Computed values

| crystal | symmetry | theory | average volume per atom [Å³/atom] |
|---|---|---|---|
| monoclinic Gd$_2$CoGe$_2$ | C2/m | PBE+U | 21 |